DFT results

With r²SCAN+U, we obtain for LiCrMo2O8 [P-1] a net moment of 0.00 μB/atom.